According to TASK on r²SCAN geometries, cubic BN (F-43m) with S on 6.25% of the N sites (5.3×10²¹ cm⁻³) (periodic array of neutral dopants, at the undoped r2SCAN lattice, no spin-orbit coupling) (remark: not checked against measurements) has a center of gravity of the sulfur d level in the conduction band referenced to the valence band maximum of 8.04 eV, a S d-band minimum in the conduction band (relative to E$_V$) of 7.71 eV, an upper edge of the sulfur d resonance in the conduction band with respect to the valence-band maximum of 8.33 eV, a fractional occupation of the S d level in the conduction band of 0.0 % and a S site-projected character of the CB-resonant S d state of 34 %.